Simulation summary

Formula	Symmetry	Method	Density of states at the Fermi level [per eV per atom]
Y2TiPt9	P4/mmm	r2SCAN	0.55
Pd2PtAu	R-3m	r2SCAN	1.12
intermetallic Ba2Pt3AgGa4	#115	r2SCAN	0.55
intermetallic Ba2Pd5Ag5	#47	r2SCAN	0.22